Calculated properties

When C12H13N3O2S (space group P-1) is calculated with r2SCAN+rVV10, the electrons per atom (filled shells, C 2p) is 2.8, the band centre from the valence band top (filled shells, C 2p) is -5.06 eV, the electrons per atom (filled shells, H 1s) is 0.6, the band centre from the valence band top (filled shells, H 1s) is -6.14 eV, the electrons per atom (filled shells, O 2p) is 4.8 and the band centre from the valence band top (filled shells, O 2p) is -4.05 eV.
We ran r2SCAN+rVV10 on La8As3TeSe4 (space group R-3m) and found that its electrons per atom (filled shells, La 5d) is 2.0, its electrons per atom (filled shells, La 4f) is 0.2, its band centre from the Fermi level (filled shells, La 4f) is -2.29 eV, its electrons per atom (filled shells, As 4s) is 1.5, its band centre from the Fermi level (filled shells, As 4s) is -10.60 eV and its electrons per atom (filled shells, As 4p) is 3.7.
We ran r2SCAN+rVV10 on Pd3As2S8 (space group P-3m1) and found that its electrons per atom (filled shells, Pd 4d) is 8.9, its band centre from the valence band top (filled shells, Pd 4d) is -2.36 eV, its electrons per atom (filled shells, As 4s) is 1.5, its band centre from the valence band top (filled shells, As 4s) is -12.68 eV, its electrons per atom (filled shells, As 4p) is 2.7 and its electrons per atom (filled shells, S 3p) is 4.4.
When La2Rh5Cu2In (space group P4/mbm) is calculated with r2SCAN, the electrons per atom (filled shells, La 5d) is 2.2, the band centre from the Fermi level (filled shells, La 5d) is -2.75 eV, the electrons per atom (filled shells, La 4f) is 0.3, the band centre from the Fermi level (filled shells, La 4f) is -1.75 eV, the electrons per atom (filled shells, Rh 4d) is 8.4 and the band centre from the Fermi level (filled shells, Rh 4d) is -1.93 eV.
We ran r2SCAN+rVV10 on Sr2CaAs2 (space group Ibam) and found that its electrons per atom (filled shells, As 4s) is 1.8, its band centre from the valence band top (filled shells, As 4s) is -9.26 eV, its electrons per atom (filled shells, As 4p) is 5.0 and its band centre from the valence band top (filled shells, As 4p) is -1.18 eV.
We ran r2SCAN+rVV10 on C16H17BrN2O4 (space group P-1) and found that its electrons per atom (filled shells, N 2p) is 3.5, its band centre from the valence band top (filled shells, N 2p) is -5.08 eV, its electrons per atom (filled shells, Br 4p) is 5.1 and its band centre from the valence band top (filled shells, Br 4p) is -2.77 eV.
When Co5Si (space group Cmmm) is calculated with r2SCAN, the electrons per atom (filled shells, Co 3d) is 7.8, the band centre from the Fermi level (filled shells, Co 3d) is -3.08 eV, the electrons per atom (filled shells, Si 3p) is 3.2 and the band centre from the Fermi level (filled shells, Si 3p) is -5.24 eV.
We ran r2SCAN+U on TlCuOsO5 (space group C2/c) and found that its electrons per atom (filled shells, Os 5d) is 5.0, its band centre from the Fermi level (filled shells, Os 5d) is -5.82 eV, its electrons per atom (filled shells, O 2p) is 4.8 and its band centre from the Fermi level (filled shells, O 2p) is -4.25 eV.
When Ag2HgO2 (space group P43212) is calculated with r2SCAN, the electrons per atom (filled shells, Ag 4d) is 9.7, the band centre from the valence band top (filled shells, Ag 4d) is -3.27 eV, the electrons per atom (filled shells, Hg 5d) is 9.7, the band centre from the valence band top (filled shells, Hg 5d) is -6.19 eV, the electrons per atom (filled shells, O 2p) is 5.1 and the band centre from the valence band top (filled shells, O 2p) is -3.35 eV.
When half-Heusler ZrRhBi is calculated with r2SCAN, the electrons per atom (filled shells, Bi 6p) is 3.6 and the band centre from the valence band top (filled shells, Bi 6p) is -3.19 eV.
We ran r2SCAN+rVV10 on Rb2NaTlBr4 (space group P2/m) and found that its electrons per atom (filled shells, Rb 4p) is 6.0, its band centre from the valence band top (filled shells, Rb 4p) is -9.76 eV, its electrons per atom (filled shells, Tl 6s) is 2.0, its band centre from the valence band top (filled shells, Tl 6s) is -3.28 eV, its electrons per atom (filled shells, Tl 6p) is 0.9 and its electrons per atom (filled shells, Br 4p) is 5.7.
When TiCoIn (space group P-62m) is calculated with r2SCAN, the electrons per atom (filled shells, Ti 3d) is 2.9, the band centre from the Fermi level (filled shells, Ti 3d) is -1.51 eV, the electrons per atom (filled shells, Co 3d) is 7.9, the band centre from the Fermi level (filled shells, Co 3d) is -1.70 eV, the electrons per atom (filled shells, In 5s) is 1.2 and the band centre from the Fermi level (filled shells, In 5s) is -6.24 eV.